Simulation summary

At the PBEsol+SOC level, PbFCl-type CeOBr shows a magnetization M of 0.31 Bohr magnetons per atom.
At the HSE06+D3 level, TiP$_2$O$_6$F$_2$ (#164) (+0.75% biaxial strain in the (0001) plane) (remark: without LO-TO splitting) shows a highest Γ-point phonon frequency of 1174 cm-1.
At the r2SCAN level, In$_6$AlAs$_6$Sb (#160) shows a VRH shear modulus G of 28.25 GPa, an E$_{VRH}$ of 72.66 GPa, a c$_{11}$ of 98.96 GPa, a c$_{12}$ of 38.25 GPa, a c$_{13}$ of 31.41 GPa and a c$_{33}$ of 109.4 GPa.
At the HSE06 level, hafnium niobium antimonide (Hf$_2$NbSb) (#123) (remark: doubtful: it includes the strain energy of another functional's geometry) shows an enthalpy of formation of -0.41 eV per atom.
At the PET-OMAD-S+D3(BJ) (machine-learned potential) level, Ga$_2$AlNP$_2$ (#156) (+3% biaxial strain in the (0001) plane, other dimensions held) shows an E(ε) − E(0) of 20.05 meV/atom and an average in-plane normal stress (+ tensile, − compressive) of 6.056 GPa.
At the LDA level, Zr2TiHfN4 (P3m1) shows a mean atomic volume of 10.9 A^3/atom.
At the PBEsol+DMFT level, Cu3Au-type PtNi$_3$ (+0.5% biaxial strain in the (001) plane) shows a highest long-lived on-site d-electron moment in the paramagnetic (PM) phase of 0.336 Bohr magnetons, a largest instantaneous d-shell magnetic moment of 1.057 Bohr magnetons and a ratio of the quasiparticle effective mass to the band mass of 2.022.
At the PBEsol level, Ca$_2$SeF$_2$ (#139) shows a mean atomic volume of 17.2 A^3/atom.
According to r2SCAN, ordered Sn$_{0.125}$Si$_{0.875}$ (#156) has an a-axis lattice constant of 3.925 Å, a c of 13.05 Å, a density of 3.007 g/cc, an average nearest-neighbor distance ⟨d$_{NN}$⟩ of 2.388 Å, a shortest Sn nearest-neighbour distance of 2.500 Å and a maximum first-shell bond length around tin of 2.597 Å.
At the PET-OMat-S (machine-learned potential) level, MgSnSbBi (#160) (remark: without LO-TO splitting) shows a highest Γ-point phonon frequency of 246 cm-1.
According to TASK, Be$_2$Si$_2$P$_3$Bi (#5) has a reciprocal of the direction-averaged inverse hole effective mass of 0.295 m₀.
According to PET-OMat-S+D3(BJ) (machine-learned potential), indium gallium arsenide (InGa$_5$As$_6$) (#156) has a mean atomic volume of 23.9 A^3/atom.
At the r2SCAN level, HfFe4Au (F-43m) shows a magnetization M of 1.54 Bohr magnetons per atom.
At the MVS level, magnesium aluminum hafnium oxide (MgAl$_2$HfO$_6$) (#146) (remark: doubtful) shows a reciprocal of the direction-averaged inverse hole effective mass of 1.660 m₀.
At the revTPSS level, NaAuPbSe2 (P2/c) (remark: doubtful: it includes the strain energy of another functional's geometry) shows an enthalpy of formation of -0.52 eV per atom.
At the optB86b-vdW level, RhNiAl$_2$ intermetallic (#51) shows a mean atomic volume of 12.7 A^3/atom.
According to PBEsol+DMFT, Ti2WMoS2Se6 (Pmm2) has a highest long-lived on-site d-electron moment in the paramagnetic (PM) phase of 0.241 Bohr magnetons, a largest instantaneous d-shell magnetic moment of 1.765 Bohr magnetons and a ratio of the quasiparticle effective mass to the band mass of 1.092.
At the PET-OMat-S (machine-learned potential) level, B2AsN (P-4m2) shows a lowest q = 0 optical phonon frequency ν$_{opt}$ (minus sign if imaginary) of 306.7 cm-1.
At the r2SCAN level, In$_6$PSb$_5$ (#25) (remark: without LO-TO splitting) shows a highest Γ-point phonon frequency of 295 cm-1.
At the PET-MAD-S 1.6 (machine-learned potential) level, Cs$_2$GeCl$_4$Br$_2$ (#139) shows a VRH shear modulus G of 7.02 GPa, an E$_{VRH}$ of 17.62 GPa, a c$_{11}$ of 23.56 GPa, a c$_{12}$ of 5.71 GPa, a c$_{13}$ of 8.65 GPa and a c$_{33}$ of 16.04 GPa.
According to PBEsol, rubidium lithium sulfide (RbLiS) (#129) has an enthalpy of formation of -1.23 eV per atom.
According to r2SCAN, ZrTi2S3Se3 (P3m1) (on the lattice of ZrSn2S3Se3) has a theoretical E$_g$^dir of 0.323 eV.
At the HSE06 level, half-Heusler HfIrSb (F-43m) shows a theoretical band gap of 1.85 eV.
At the SCAN level, hafnium zirconium molybdenum nitride (Hf$_2$Zr$_3$MoN$_6$) (#189) shows an electronic DOS in a window of about ±0.4 eV centered on the Fermi energy of 0.352 states/eV per atom.